Calculated properties

- amorphous InGaZnO<sub>4</sub> with a low mass density of 5.53 g cm⁻³, O atom (of a hydroxyl; neighbours Ga at 2.03 Å (which has 5 O), In at 2.08 Å (4 O); H at 0.981 Å; 0.98 Å from the defect) at interstitial H (charge +1; as a hydroxyl; nearest metals Ga at 2.4 Å, In at 2.7 Å, Ga at 2.8 Å, Zn at 2.9 Å and In at 3.5 Å): LAK on r²SCAN geometries (remark: such values missed their lab check; a learned potential made the glass) quadrupole coupling C_Q of ¹⁷O 6.81 MHz, field-gradient asymmetry η 0.70